Simulation summary

Calculations on orthorhombic ordered Mg₀.₅Zn₀.₅O(100) (space group Pmmn, #59) (thickness t = 4.6 Å) with MACE-MPA-0 (machine-learned potential) yield a γ_surf of 1.82 J/m2. Calculations on the point defect Zr_Ca in cubic Laves phase CaAl₂ (12.5% Zr-doped) with r²SCAN yield a mean density of states in a window of roughly ±0.4 eV centred on E_F of 0.410 states/eV per atom. With GGA-PBE, we obtain for manganese aluminate spinel (space group Fd3̄m, #227) a maximum local spin moment of 3.865 μB. Measurements on it find an ordered moment of 3.91 μB (cubic, for Mn, 4.2 K). With GGA-PBE, we obtain for the point defect Pb_Ti in tetragonal Ti₂HfCN₂ (space group I4/mmm, #139) (on 1 of 10 sublattice sites) a mean density of states in a window of roughly ±0.4 eV centred on E_F of 0.366 states/eV per atom. Calculations on NbMnB2 (space group Amm2) with GGA-PBE yield an a-axis lattice constant of 3.049 angstrom, a unit-cell parameter b of 3.187 angstrom, a cell length c of 8.261 angstrom, a volumetric mass density of 7.010 g/cc, an average nearest-neighbor distance of 2.048 angstrom and a smallest interatomic separation of 1.801 angstrom. With HSE06, we obtain for trigonal CaCd₂As₂ (space group P3̄m1, #164) a calculated direct gap E_g,dir of 1.123 eV. Calculations on the (110) surface of CaCrO4 (space group I41/amd) (10.4 Å film) with B3LYP (remark: doubtful) yield a CBM depth below vacuum of 4.87 eV. Calculations on Sb substituting for Si (site 6 of 9) in GeSi3 (space group Cm) (1 in 18) with PET-MAD-S 1.6 (machine-learned potential) yield an energy of substitution of 0.76 eV. Calculations on the point defect Pd_In (next to 1 Ga and 3 Se) in trigonal ordered In₀.₅Ga₀.₅S₀.₂₅Se₀.₇₅ (space group P3m1, #156) (on 1 of 8 sublattice sites) with PBE+D3(BJ) yield a calculated ε(lowest unoccupied) − ε(highest occupied) of 0.000 eV. Calculations on a neutral Cu vacancy in Mo2CuAl5 (space group P4/mmm) (32-atom cell) with GGA-PBE yield a mean density of states in a window of roughly ±0.4 eV centred on E_F of 0.220 states/eV per atom. With GGA-PBEsol, we obtain for trigonal Ga₃PAsSb(112̄0) (space group P3m1, #156) (thickness t = 6.1 Å) a CBM depth below vacuum of 4.85 eV. With PBE+D3(BJ), we obtain for an isolated sheet of rhombohedral Zn₂PI (space group R3m, #160) (1-layer slab) (remark: doubtful) an ionization energy of 4.44 eV. Calculations on an isolated sheet of Al₃BN₄ with GGA-PBEsol yield an average nearest-neighbor distance of 1.619 angstrom, a vertical distance between the top and bottom atoms of 0.000 angstrom, an a-axis lattice constant of 5.936 angstrom, a mean bond length at the B site for 3-fold coordination of 1.515 angstrom and a mean bond length at the Al site for 3-fold coordination of 1.786 angstrom. Calculations on orthorhombic barium fluoride(001) (thickness t = 16.0 Å) with GGA-PBEsol (remark: doubtful: it includes the strain energy of another functional's geometry) yield a γ_surf of 0.52 J/m2. As measured, BaF2 (fluorite, Fm-3m) has a surface energy of 0.28 J/m² (controlled cleavage). With MACE-MPA-0 (machine-learned potential), we obtain for a neutral Sb vacancy in MgCuSb (space group I-4m2) (under -1.5% of biaxial strain in the (001) plane, 24-atom cell, from the pure elements) an E_form of 2.34 eV. Calculations on monoclinic CaMgH₄(100) (space group P2₁/m, #11) (thickness t = 11.5 Å) with LDA yield an ionization energy of 5.39 eV.